DFT results

[r2SCAN] LaAlGe (Cmcm): energy of formation = -0.69 eV per atom
[r2SCAN+U] Li2Co3TeO8 (No. 12): energy of formation = -1.50 eV per atom
[r2SCAN] Ge3VO8 (No. 47): energy of formation = -2.01 eV per atom
[r2SCAN+U] Li2MnSiO4 (No. 1): energy of formation = -2.61 eV per atom
[r2SCAN] V2AlB6 (R-3m): energy of formation = -0.53 eV per atom
[r2SCAN+rVV10] MgThF6 (R-3), no spin: energy of formation = -4.15 eV per atom
[PBE] AlSiB6 (Cmmm): energy of formation = 0.09 eV per atom
[r2SCAN] Np3Ir2Ga9 (No. 44): energy of formation = -0.56 eV per atom
[PBE] MgMn4O5 (I-4m2): energy of formation = -1.62 eV per atom
[r2SCAN+rVV10] KAg3ZnS3 (P-6c2): energy of formation = -0.53 eV per atom
[r2SCAN] BeAl2S4 (No. 31): energy of formation = -1.25 eV per atom
[r2SCAN] RbPaS3 (No. 62): energy of formation = -1.78 eV per atom
[HSE06] ThHfO4 (No. 88): energy of formation = -3.76 eV per atom
[PBE] Na2MgBeF6 (Fm-3m): energy of formation = -3.03 eV per atom
[r2SCAN] VRu3PtBe3 (No. 166): energy of formation = -0.39 eV per atom
[PBE] CeOs2Ir2B4 (No. 81): energy of formation = -0.47 eV per atom